optB86b-vdW run on half-Heusler HoNiSb finished: enthalpy of formation = -0.93 eV per atom